Calculated properties

With r2SCAN+rVV10, we obtain for bis(cyclopentadienyl)dimethylhafnium adsorbed on a full inhibitor layer of butylphosphonic acid (bound by BuPO3H2 + OH* → PC4H10O3* + H2O; 3.4 per nm²) on a-SiO2 with a surface OH coverage of 4.1 per nm² (1.45 nm² cell) (remark: one patch of a glass that a learned potential made; the slab has a lower form) a shortest distance from the molecule's H to an inhibitor's O of 2.42 Å, a height of the precursor's Hf above the undisturbed layer's top heavy atom of 0.5 Å and a net Bader charge of the adsorbed molecule of 0.02 e. With r2SCAN+rVV10, we obtain for bis(cyclopentadienyl)dihydridomolybdenum adsorbed on a full inhibitor layer of acetylacetone (enol) (bound by Hacac → C5H7O2* + ½ H2; 3.3 per nm²), less one molecule per cell, on bare Mo(110) surface (1.54 nm² cell) a shortest distance from the molecule's H to an inhibitor's O of 2.37 Å, a height of the precursor's Mo above the undisturbed layer's top heavy atom of 2.7 Å and a net Bader charge of the adsorbed molecule of -0.02 e. Calculations on (cyclopentadienyl)tris(dimethylamido)hafnium adsorbed on a full inhibitor layer of benzaldehyde (bound by benzaldehyde → C7H5O* + ½ H2; 2.5 per nm²), less one molecule per cell, on bare Ru(0001) surface (1.57 nm² cell) with r2SCAN+rVV10 yield a shortest distance from the molecule's H to an inhibitor's O of 2.21 Å, a height of the precursor's Hf above the undisturbed layer's top heavy atom of 3.2 Å and a net Bader charge of the adsorbed molecule of 0.00 e. Calculations on bis(cyclopentadienyl)dimethylhafnium adsorbed on a full inhibitor layer of acetic acid (bound by AcOH + NH2* → C2H3O2* + NH3; 4.3 per nm²), less one molecule per cell, on amorphous Si3N4 with 4.3 NH2 and 4.3 NH per nm² (1.16 nm² cell) with r2SCAN+rVV10 (remark: one patch of a glass that a learned potential made; the slab has a lower form) yield a shortest distance from the molecule's H to an inhibitor's O of 2.41 Å, a height of the precursor's Hf above the undisturbed layer's top heavy atom of 1.7 Å and a net Bader charge of the adsorbed molecule of 0.02 e.